Simulation summary

In3Ga2Bi2 [C2/m] / r2SCAN+rVV10 / electronic density of states N(EF) with SO coupling: 0.44 per eV per atom